Simulation summary

crystal & case & theory & remark & surface stress f$_{xx}$ (x along the 6.46 Å cell edge, tensile > 0) [N/m] & in-plane surface stress normal to the 6.46 Å lattice vector (positive = tensile) [N/m] & shear surface stress abs(f$_{12}$) (axis 1 along the 6.46 Å lattice vector) [N/m] \\
\hline
substrate-free film of 6 cation layers cut parallel to (10-10) from a wurtzite-type ZnO crystal (P63mc) & 2×1 supercell, 1 H$_{2}$O adsorbed on each surface per 34 Å² cell & r²SCAN+rVV10 & not checked against measurements & -0.33 & 0.11 & 0.00 \\